{"formula": "Hf(HBr)NBr2 adsorbate on the Hf/N-terminated HfN(100) facet", "xc": "rev-vdW-DF2", "r(Hf–N) within the adsorbate [Å]": 1.86}